DFT results

MgCd2Te3 [Cc] was studied in r2SCAN+rVV10, where its lattice thermal conductivity along a at 300 K by the Boltzmann equation in r2SCAN equals 3.64 W/(m K), its lattice thermal conductivity along b at 300 K by the Boltzmann equation in r2SCAN equals 3.28 W/(m K), its lattice thermal conductivity along c at 300 K by the Boltzmann equation in r2SCAN equals 3.59 W/(m K), its free path beyond which half of the heat is carried at 300 K by the Boltzmann equation in r2SCAN equals 172.9 nm, its mean lattice thermal conductivity with one isotope of each element at 300 K by the Boltzmann equation in r2SCAN equals 3.51 W/(m K) and its share of the heat-carrying phonons' scattering that is by four-phonon collisions at 300 K by the Boltzmann equation in r2SCAN equals 25.3 %. Within r²SCAN, In₂SSc₂ [R3̄m] is found to have a width of the hyperbolic range of photon energy of 0.00 eV, a chroma C* of 8, a lightness L* of 78, a redness a* of -1, a yellowness b* of 8 and a least plasma energy over polarisations of 3.25 eV. CdInPS [R3m] was studied in r²SCAN, where its lattice thermal conductivity in its best direction at 300 K by the Boltzmann equation in r2SCAN equals 18.86 W/(m K). Ba₂GaIr [R3m] was studied in rev-vdW-DF2, where its density equals 6.24 g/cm³, its energy above competing phases equals -35 meV/atom and its states at Fermi level equals 0.84 per eV per atom. HgTe₂Tl₅ [I4/mcm] (temperature: 300) was studied in Boltzmann equation in r2SCAN, where its mean width of the phonons, as a share of their frequency, at 300 K by the Boltzmann equation in r2SCAN equals 37.77 %. CdO₆Sb₂ [P3̄1m] was studied in r²SCAN, where its density-of-states mass of the electrons equals 0.27 mₑ, its density-of-states mass of the holes equals 12.73 mₑ, its electrons' least distance to the next band, among the states near their edge equals 4.05 eV, its electron mass in the lightest direction equals 0.26 mₑ, its electron mass in the heaviest direction equals 0.31 mₑ and its distance from the electrons' edge to the other spin's equals 0.00 eV. Mn5VO8 [P-1] was studied in Boltzmann equation in r2SCAN+U (remark: without scattering by spins), where its ratio of the best direction's lattice thermal conductivity to the worst's at 300 K by the Boltzmann equation in r2SCAN+U equals 1.18, its lattice thermal conductivity in its worst direction at 300 K by the Boltzmann equation in r2SCAN+U equals 3.44 W/(m K) and its mean lattice thermal conductivity in r2SCAN+U at 300 K equals 3.80 W/(m K). Within r2SCAN+D4, GeSeTe [P2₁/c] is found to have a bulk modulus of 13 GPa.